Q: What does MACE-MPA-0 (machine-learned potential) give for SnGeTe2 in Cm?
A: The minimum optical phonon frequency ω_min at the Γ point (imaginary modes negative) is 67.17 1/cm.

Q: What does PET-OMat-S (machine-learned potential) give for Li3NbS4 in P-43m (under biaxial strain of +2.25% in the (001) plane, other dimensions fixed)?
A: The minimum optical phonon frequency ω_min at the Γ point (imaginary modes negative) is 89.65 1/cm.

Task: estimate the PBEsol result for carborundum in Amm2 (under biaxial strain of +2% in the (001) plane).
Answer: minimum optical phonon frequency ω_min at the Γ point (imaginary modes negative) 182.1 1/cm

Q: What does PBE+D3 give for t-tellurium ([1-100] axis strained uniaxially by +2.25%)?
A: The minimum optical phonon frequency ω_min at the Γ point (imaginary modes negative) is 78.27 1/cm.

Task: estimate the PET-OMat-S (machine-learned potential) result for NbCo2Mo in P4mm.
Answer: minimum optical phonon frequency ω_min at the Γ point (imaginary modes negative) 143.8 1/cm

Task: estimate the PET-OMAD-S (machine-learned potential) result for Ba2InVO6 in P4/mmm.
Answer: minimum optical phonon frequency ω_min at the Γ point (imaginary modes negative) -420.6 1/cm

Q: What does PET-MAD-S 1.6 (machine-learned potential) give for Cs2RbInF6 in Fm-3m?
A: The minimum optical phonon frequency ω_min at the Γ point (imaginary modes negative) is -62.19 1/cm.

Q: What does SevenNet-0 (machine-learned potential) give for Sn2SrCaTi4O12 in I4/mmm?
A: The minimum optical phonon frequency ω_min at the Γ point (imaginary modes negative) is -165.7 1/cm.

Task: estimate the MACE-MPA-0 (machine-learned potential) result for NiSnS2 in P-3m1.
Answer: minimum optical phonon frequency ω_min at the Γ point (imaginary modes negative) 41.75 1/cm

Task: estimate the PBEsol result for Sr2CaF6 in Immm.
Answer: minimum optical phonon frequency ω_min at the Γ point (imaginary modes negative) 114.5 1/cm and average ε∞ 2.302

Task: estimate the PET-MAD-S 1.6 (machine-learned potential) result for LaInV2O8 in I-4m2.
Answer: minimum optical phonon frequency ω_min at the Γ point (imaginary modes negative) -80.70 1/cm

Task: estimate the BLYP result for Au2VCS in P-6m2.
Answer: minimum optical phonon frequency ω_min at the Γ point (imaginary modes negative) -302.5 1/cm